Calculated properties

rev-vdW-DF2 with HSE06 band edges predicts that the Au_Ge defect in ordered GeSe0.25S0.75 [P-1, #2] (chemically ordered alloy, 2i position bonded to 2 sulfur and 1 selenium atoms at 2.48 Å on average, referenced to the pure elemental phases) (remark: not checked against measurements) has an E_form (EF at midgap) of 1.14 eV and a ground-state defect charge for EF − EV = Eg/2 of -1 e.
r2SCAN predicts that B transport along the Σ9 (221) symmetric [1-10]-tilt grain boundary in face-centered cubic Ir (remark: this method missed its lab check) has an energy penalty for substitutional occupancy by B relative to its most stable state there of 1.36 eV and a relative energy of interstitial B, referenced to the most stable B state there of 0.00 eV.
r2SCAN predicts that zinc blende GaN co-doped with 4.17% Ca and 4.17% Sn on the cation sites (zero stress, one Ga44Ca2Sn2N48 special quasirandom structure (SQS)) (remark: not checked against measurements) has a relative energy with respect to the wurtzite phase of 28.8 meV per formula unit.
RPBE on rescaled rev-vdW-DF2 geometries gives Zn in place of one Ni atom 1.4 Å below the Al-terminated NiAl(100) surface (remark: the same calculation in rev-vdW-DF2 missed its lab check on pure metals; the clean slab may be magnetic) a ΔE for host + Zn(s) → host with Zn replacing one Ni + Ni(s, ferromagnetic) of 1.51 eV.
PBEsol on HSE06 geometries predicts that the As_N-F_N associate in gallium nitride (GaN) (charge +1, spin 1/2, about C1 symmetry, nucleus: Ga with 4 N at 1.94 to 1.96 Å, 3.15 Å from the atom with the most spin) (remark: this charge is never the stable one) has a nuclear quadrupole coupling constant (NQCC) of gallium-69 of 5.35 MHz and a ∫(ρ↑ − ρ↓) dV over the atom's Voronoi cell of 0.008 electrons.
rev-vdW-DF2 gives CH2CN* dissociation into CH2* and CN* on the Hf/N-terminated HfN(100) surface a carbon–carbon distance in the transition structure (bond being broken) of 1.92 Å, an imaginary frequency of the transition state (magnitude, rigid slab) of 359 cm⁻¹, a Bader charge on the adsorbate in the transition state (net) of -1.57 e and a ZPE correction to the forward barrier of -0.09 eV.
HSE06 gives Al on Si's site next to Cl on C's site in 4H-SiC [P63mc] (4H polytype, charge -1, spin 1/2, on the hexagonal site of C and the quasi-cubic site of Si, about C1 symmetry, nucleus: Cl with 2 Si at 2.17 to 2.47 Å and 1 Al at 2.25 Å, part of the defect, 2.47 Å from the atom with the most spin) (remark: the isotropic part lacks core polarization; in a test radical the isotropic part was over 25% off the all-electron value) a Fermi contact term for ³⁵Cl of 40.6 MHz and an A_aniso(³⁵Cl) (A∥ = A_iso + 2A_aniso) of 2.29 MHz.
r²SCAN + transition-state theory gives H at an interstitial site in amorphous In-Hf oxide (In:Hf = 5:1 at. ratio) (155-atom supercell, sample 5) (remark: a learned potential made the glass; the activation energy is too high, to judge by measurements on In-Ga-Zn oxides) an effective activation energy of defect diffusion, charge state +1, 100 to 400 °C of 0.91 eV and a base-10 logarithm of the diffusivity prefactor D0 in cm²/s in the +1 charge state, 100–400 °C of -2.1.
PBEsol on r²SCAN geometries predicts that the Y_Al defect in purple plague (AuAl2) [Fm-3m, #225] (rich limits from the elemental reference phases or the onset of spontaneous vacancy formation, neglecting secondary compound phases) (remark: not checked against measurements; may not be converged with the cell's size) has an Y impurity formation energy in the Au-rich limit, referenced to bulk Y of -0.17 eV and an Y impurity formation energy in the Al-rich limit, referenced to bulk Y of 0.50 eV.
r²SCAN on r²SCAN+rVV10 geometries predicts that a surface F atom (bonded to Hf, and to Al of the adsorbate; 0.5 Å below the adsorbate-free surface's top heavy atom) beside intact adsorbed AlMe2(OiPr) on fluorinated monoclinic HfO2(-111), with 18.3 F per nm² (coverage 0.76 per nm²) (remark: the surface is metastable, as it has a lower form; a bond of the surface opens) has a Bader effective charge of fluorine in the ground state of -0.84 e and a Bader atomic charge q(F) in the core-hole final state, hole charge counted of -0.06 e.
r²SCAN with semicore states predicts that a Ga atom (bonded to 6 O at 1.90 to 2.12 Å) in amorphous gallium-zinc oxide (5:1 Ga:Zn) (quenched structure 7, no defects) (remark: such values missed their lab check; a learned potential made the glass) has a ⁷¹Ga QCC (C_Q) of -15.8 MHz.
DD-RSH-CAM gives the As_Zn defect in zinc-blende ZnS (remark: a charge may not be stable) a (3+/2+) thermodynamic transition level above the valence band edge of 0.68 eV, a (3+/2+) thermodynamic transition level below the conduction band edge of 3.42 eV, a (2+/+) thermodynamic transition level above the valence band edge of 0.87 eV, a (2+/+) thermodynamic transition level below the conduction band edge of 3.22 eV, a (-/2-) thermodynamic transition level above the valence band edge of 3.92 eV and a (-/2-) thermodynamic transition level below the conduction band edge of 0.17 eV.